crystal, space group, case, functional, remark, result
La₆CN₂O₃, "C2/m, monoclinic", "neutral Laᵢ center, 36-atom cell", DFT (r2SCAN), -, density of states within about 0.4 eV of the Fermi level 0.318 states/eV per atom
Sn₄Si₄CGe₇, "Pm, monoclinic", "neutral V_Sn center (site 2 of 4), 32-atom cell", DFT (PBEsol), -, density of states within about 0.4 eV of the Fermi level 0.220 states/eV per atom
W4MoC5, P-6m2, -, DFT (LDA), -, density of states within about 0.4 eV of the Fermi level 0.177 states/eV per atom
Ga8Al3, C2/m, -, DFT (r2SCAN), -, density of states within about 0.4 eV of the Fermi level 0.378 states/eV per atom
Nb3Te4, P63/m, "Sc substituting for Nb, 16.7% Sc", MGGAC, -, density of states within about 0.4 eV of the Fermi level 0.423 states/eV per atom
LaIrCoO₆, "P312, trigonal", "neutral Irᵢ center, 27-atom cell", DFT (r2SCAN), "doubtful: the average over energy may be far from the value at the Fermi level itself, and can even change the other way", density of states within about 0.4 eV of the Fermi level 0.241 states/eV per atom
Ba₂In₂Bi₂P, "C2/m, monoclinic", "Si_Bi center, 1 in 8", DFT (r2SCAN), -, density of states within about 0.4 eV of the Fermi level 0.276 states/eV per atom
Ca₅In, "P4/mmm, tetragonal", -, DFT (PBEsol), -, density of states within about 0.4 eV of the Fermi level 0.989 states/eV per atom
Sc₃Co₂Pd, "P4/mmm, tetragonal", -, DFT (r2SCAN), -, density of states within about 0.4 eV of the Fermi level 0.383 states/eV per atom; spin polarisation near the Fermi level 40.29 %; largest spin moment on one atom 1.251 μB
ScZrCu10, Pmmm, -, DFT (r2SCAN), -, density of states within about 0.4 eV of the Fermi level 0.619 states/eV per atom
Hf₂TiInC, "P4/mmm, tetragonal", "neutral Ti_In center, 30-atom cell", DFT (PBEsol), -, density of states within about 0.4 eV of the Fermi level 0.673 states/eV per atom
A15 V₃Pd, "Pm-3n, cubic", -, AM05, -, density of states within about 0.4 eV of the Fermi level 1.369 states/eV per atom
Cr₃C₂, "Cmcm, orthorhombic", "Mo_Cr center (site 2 of 2), 1 in 18", DFT (LDA), -, density of states within about 0.4 eV of the Fermi level 0.774 states/eV per atom
Pt2NiGa, P4/mmm, -, r2SCAN+rVV10, -, density of states within about 0.4 eV of the Fermi level 0.764 states/eV per atom
MgFeCr₄O₈, "Imm2, orthorhombic", "neutral Hᵢ center, 28-atom cell", TM, -, density of states within about 0.4 eV of the Fermi level 0.135 states/eV per atom; spin polarisation near the Fermi level -95.73 %; net spin moment of the cell 7 μB; largest spin moment on one atom 3.326 μB
ScTiN, Pnma, -, optB86b-vdW, -, density of states within about 0.4 eV of the Fermi level 0.816 states/eV per atom
SrPd4Ag, F-43m, "Ba substituting for Sr, 1 in 4", DFT (LDA), -, density of states within about 0.4 eV of the Fermi level 0.641 states/eV per atom
AgSn₂TeSe₃, "R-3m, rhombohedral", "neutral Nᵢ center, 28-atom cell", optPBE-vdW, -, density of states within about 0.4 eV of the Fermi level 0.297 states/eV per atom
Y6Co2Zn, Immm, "Ta substituting for Y (13-fold site), 1 in 24", HSE12, -, density of states within about 0.4 eV of the Fermi level 0.595 states/eV per atom
TaMo3S4Se4, P1, "As substituting for Se (site 3 of 4), 1 in 8", rVV10, -, density of states within about 0.4 eV of the Fermi level 0.500 states/eV per atom
Co₂SiGe, "Cm, monoclinic", -, DFT (PBEsol), -, density of states within about 0.4 eV of the Fermi level 0.624 states/eV per atom; energy of mixing from CoGe and CoSi in the C2/m structure 17.73 meV/atom
Sc₃GeTe₂, "C2/c, monoclinic", "Sb_Ge center, 1 in 6", HLE17, -, density of states within about 0.4 eV of the Fermi level 0.590 states/eV per atom
TaSnSe₂, "P6₃/mmc, hexagonal", "Hf_Ta center, 1 in 8", OFR2, -, density of states within about 0.4 eV of the Fermi level 0.445 states/eV per atom
K₂FeRuO₆, "R-3m, rhombohedral", -, DFT (r2SCAN), -, density of states within about 0.4 eV of the Fermi level 0.410 states/eV per atom; spin polarisation near the Fermi level 7.62 %; largest spin moment on one atom 3.503 μB
V₁₄WMo, "Cmmm, orthorhombic", "neutral W_V center (site 2 of 6), 32-atom cell", r2SCAN+SOC, -, density of states within about 0.4 eV of the Fermi level 1.360 states/eV per atom
ZrZn3, Pm-3m, "W substituting for Zr, 1 in 8", hybrid DFT (HSE06), -, density of states within about 0.4 eV of the Fermi level 0.477 states/eV per atom
Ti₂RhSi₂, "P4/mbm, tetragonal", "neutral V_Rh center, 30-atom cell", hybrid DFT (HSE06), -, density of states within about 0.4 eV of the Fermi level 0.375 states/eV per atom
Ta₂NbSi₃C₆, "P3m1, trigonal", "Ge_C center (site 6 of 6), 1 in 24", DFT (LDA), -, density of states within about 0.4 eV of the Fermi level 0.239 states/eV per atom
TaCo₆Al, "P-6m2, hexagonal", "neutral Al_Co center (site 2 of 2), 24-atom cell", DFT (LDA), -, density of states within about 0.4 eV of the Fermi level 1.478 states/eV per atom; net spin moment of the cell 0.065 μB; largest spin moment on one atom 0.016 μB
Rh₂AgAu₃Zn₆, "I4mm, tetragonal", -, AM05, -, density of states within about 0.4 eV of the Fermi level 0.265 states/eV per atom
Cu₇Zn, "Fm-3m, cubic", "Ga_Zn center, 1 in 4", OFR2, -, density of states within about 0.4 eV of the Fermi level 0.291 states/eV per atom
Sc₂Ga₅Al, "Pbam, orthorhombic", "neutral Alᵢ center, 32-atom cell", DFT (LDA), -, density of states within about 0.4 eV of the Fermi level 0.408 states/eV per atom